First-principles data

- ruthenium oxide RuO2 (space group P42/mnm), Pd-for-Ru substitution (Pd_Ru), 1 in 8: vdW-DF2 (remark: doubtful: it includes the strain energy of another functional's geometry) substitution energy 2.01 eV
- La6GeAs3S2 (space group P-1), Al-for-As substitution (Al_As) (site 2 of 2), 1 in 9: DFT-PBEsol substitution energy 3.67 eV
- AgCu2PS4 (space group Pmn21), Au-for-P substitution (Au_P), 1 in 4: DFT-HSE06 substitution energy 4.19 eV
- Mn5Si3-type Zr5Si3 (space group P63/mcm), Pt-for-Si substitution (Pt_Si), 1 in 12: MACE-MPA-0 (machine-learned potential) substitution energy 0.38 eV
- cadmium arsenide CdAs2 (space group I4122), Nb-for-Cd substitution (Nb_Cd), 1 in 8: DFT-PBEsol substitution energy 1.75 eV
- TaRhSi (space group Pnma), Nb substituting for Ta, 1 in 8: DFT-HSE06 substitution energy -0.12 eV
- CdZn3S3Se (space group Pma2), In-for-Cd substitution (In_Cd), 1 in 4: DFT-HSE06 (remark: doubtful: it includes the strain energy of another functional's geometry) substitution energy 1.64 eV
- intermetallic Hf5Al11 (space group P4mm), Sn-for-Al substitution (Sn_Al) (site 2 of 7), 1 in 22: DFT-r2SCAN substitution energy 0.98 eV
- intermetallic Ba5Pt2In (space group Fmmm), Zn-for-In substitution (Zn_In), 1 in 4: DFT-r2SCAN substitution energy 1.10 eV
- strontium technetium oxide SrTcO3 (space group C2/m), In-for-Tc substitution (In_Tc), 1 in 6: DFT-HSE06 substitution energy 2.80 eV
- Pb5CdSe3Te3 (space group P3m1), Sb-for-Te substitution (Sb_Te) (site 3 of 3), 1 in 12: r2SCAN+SOC (remark: doubtful: it includes the strain energy of another functional's geometry) substitution energy 1.34 eV
- cadmium zinc telluride Cd2ZnTe3 (space group P1), Cu-for-Zn substitution (Cu_Zn) (site 2 of 2), 1 in 4: DFT (LDA) (remark: doubtful: it includes the strain energy of another functional's geometry) substitution energy 1.10 eV
- strontium calcium indium nitride SrCaInN (space group Cmcm), Pb-for-Ca substitution (Pb_Ca), 1 in 8: DFT-r2SCAN substitution energy 1.68 eV
- MgCN2 (space group R-3m), Te-for-Mg substitution (Te_Mg), 1 in 8: vdW-DF2 (remark: doubtful: it includes the strain energy of another functional's geometry) substitution energy 7.63 eV
- uranium ruthenium silicide URu2Si2 (space group C2/m), Zr-for-U substitution (Zr_U), 1 in 6: DFT-r2SCAN (remark: doubtful: it includes the strain energy of another functional's geometry) substitution energy -0.17 eV
- Ga8P5As3 (space group P1), Sb substituting for As (site 3 of 3), 1 in 6: PET-OMat-S (machine-learned potential) substitution energy 0.70 eV
- B2 CoGa, Ge-for-Co substitution (Ge_Co), 1 in 16: DFT-r2SCAN (remark: doubtful: the cells may be in different spin or electronic states, so their differences needn't come from the stated change) substitution energy 1.81 eV
- intermetallic TiRuFeAl (space group F-43m), Os-for-Ru substitution (Os_Ru), 1 in 8: SevenNet-0 (machine-learned potential) substitution energy 0.36 eV
- lithium barium niobium oxide LiBa5Nb4O15 (space group R-3m), N-for-O substitution (N_O) (site 1 of 3), 1 in 15: DFT-HSE06 substitution energy 2.64 eV
- D022 NbAl3 (space group I4/mmm), Hg substituting for Al (site 2 of 2), 1 in 27: DFT-r2SCAN substitution energy 1.38 eV
- Ge3Si (space group R3m), In-for-Ge substitution (In_Ge) (site 4 of 12), 1 in 36: r2SCAN+SOC (remark: doubtful: it includes the strain energy of another functional's geometry) substitution energy 0.84 eV
- zirconium nickel silicide ZrNi2Si2 (space group I4/mmm), Ga-for-Ni substitution (Ga_Ni), 1 in 10: MACE-MPA-0 (machine-learned potential) substitution energy 1.41 eV
- LaFAt2 (space group R3m), Te-for-At substitution (Te_At) (site 1 of 2), 1 in 14: rVV10 substitution energy 1.83 eV
- Cs3SbTe3 (space group R3m), Zn-for-Sb substitution (Zn_Sb), 1 in 4: MACE-MPA-0+D3(BJ) (machine-learned potential) substitution energy 0.18 eV